Calculated properties

crystal	space group	system	functional	negative of the relaxation volume of the lowest-energy Li vacancy [Å³]	ΔM_tot of the cell on removal of one Li atom [μB]
lithium manganese rhodium oxide Li7Mn9Rh7O32	R3m, No. 160	element: Li	r2SCAN+U	0.6	-1